HSE06 on r2SCAN geometries gives an O atom (bonded to 2 Ga and 2 Zn; 2.34 Å from the defect) at an O vacancy (charge 0; the missing O was bonded to 1 Ga and 2 Zn; nearest metals Ga at 1.4 Å, Zn at 1.8 Å, Zn at 1.9 Å, Ga at 2.9 Å and Ga at 3.0 Å) in a-InGaZnO4 obtained at a quenching rate of 3 K ps⁻¹ (remark: such values missed their lab check; a learned potential made the glass; the sign means little, as η is near 1) an oxygen-17 quadrupolar coupling C_Q of 3.38 MHz. r2SCAN+rVV10 gives one triplet O2 molecule in densified amorphous SiO2 (at one cell's bottleneck, in a ring of 7 Si and 7 O atoms, centred 1.87 Å from the nearest atom of the undisturbed glass, closest contact O to O 2.36 Å, at the transition state) (remark: the glass is a bond-switching model; the search can miss sites where the gas takes an electron or reacts) a total Bader charge of the molecule of -0.06 e, a retained fraction of the free molecule's spin moment, m/m_free of 0.97, a molecular bond length d of 1.223 Å, a maximum host-atom displacement of 0.49 Å and a host strain energy of 0.94 eV.